Computed values

Formula & Symmetry & Theory & Remark & Result \\
\hline
ZrAg5 & P-62m & SOGGA11 & - & average volume per atom 19.0 Å^3/atom \\
Cs2SnZn2Te4 & C2/m & LDA & doubtful & effective mass of electrons 0.34 m_0 \\
ScZr$_2$PdCu$_2$Al$_3$ & #38 & r2SCAN & - & lattice constant a 4.060 Å; b lattice parameter 11.35 Å; unit-cell parameter c 6.609 Å; mass density 5.909 g cm⁻³; average nearest-neighbor distance 2.608 Å \\
Mg$_2$AlTaO$_6$ & #225 & LDA & doubtful: it includes the strain energy of another functional's geometry & formation energy per atom -2.85 eV per atom \\